r²SCAN predicts that the (100) face of barium nickel tin antimonide BaNi2SnSb (P4/nmm) (4.5 Å film) has a mean density of states in a window of roughly ±0.2 eV centred on EF of 0.841 states/eV per atom.
DFT-LDA gives the (010) surface of Ba2AgCu (P21/m) (4.6 Å film) (remark: doubtful) a mean density of states in a window of roughly ±0.2 eV centred on EF of 0.297 states/eV per atom.
HSE06+D3(BJ) gives a sheet of tantalum platinum selenide TaPtSe5 (Cmcm) (2 layers) a mean density of states in a window of roughly ±0.2 eV centred on EF of 0.150 states/eV per atom.
N12 predicts that the potassium platinum fluoride KPtF6 (R-3) has a mean density of states in a window of roughly ±0.2 eV centred on EF of 1.307 states/eV per atom.